Computed values

Compound, Symmetry, System, Method, Result
ε-tantalum nitride, P6̄2m, "(0001) in-plane biaxial strain of +3%, no out-of-plane cell relaxation", DFT-PBEsol, mean distance to the nearest neighbour 2.120 Å; shortest distance from N to its first shell of neighbours 2.081 Å; longest distance from N to its first shell of neighbours 2.196 Å
PbCsIClBr, Pmmm, [010]–[100] shear strain: +4.5%, DFT-PBEsol, mean distance to the nearest neighbour 3.137 Å; shortest distance from Cl to its first shell of neighbours 2.802 Å; longest distance from Cl to its first shell of neighbours 2.802 Å
ZrPb₂GeO₆, Amm2, "(100) in-plane biaxial strain of -3.6%, no out-of-plane cell relaxation", DFT-PBEsol, mean distance to the nearest neighbour 1.989 Å; shortest distance from Pb to its first shell of neighbours 2.471 Å; longest distance from Pb to its first shell of neighbours 2.649 Å
CaHfRu4Ge4, C2/m, +2.4% shear strain between [001] and [010], DFT-PBE, mean distance to the nearest neighbour 2.550 Å; shortest distance from Hf to its first shell of neighbours 3.150 Å; longest distance from Hf to its first shell of neighbours 3.592 Å
CoIn3, P42/mnm, on the lattice of RhIn3, DFT (LDA), mean distance to the nearest neighbour 2.626 Å; mean distance from the Co site to its 9 nearest neighbours 2.714 Å
γ-titanium monohydride, P4₂/mmc, "(001) in-plane biaxial strain of +3%, no out-of-plane cell relaxation", DFT-PBE, mean distance to the nearest neighbour 1.904 Å; shortest distance from Ti to its first shell of neighbours 1.904 Å; longest distance from Ti to its first shell of neighbours 1.904 Å
In₂B₄N₃P₃, Cm, in the Ga₂B₄N₃P₃ lattice, DFT-PBEsol, mean distance to the nearest neighbour 1.748 Å; mean distance from the In site to its first shell of neighbours 2.056 Å
AgTmGe, P6̄2m, "(0001) in-plane biaxial strain of -4.5%, no out-of-plane cell relaxation", DFT (LDA), mean distance to the nearest neighbour 2.645 Å; shortest distance from Ge to its first shell of neighbours 2.545 Å; longest distance from Ge to its first shell of neighbours 2.869 Å